## ordered GeS$_{0.5}$Se$_{0.5}$, neutral Ge$_\text{Se}$ defect in a sheet, 32-atom cell
DFT (PBEsol) results
distance between the outermost atomic planes: 2.997 Å
avg. 1NN radial relaxation around the defect (+ outward, − inward): -0.107 Å
max. displacement of host atoms: 0.206 Å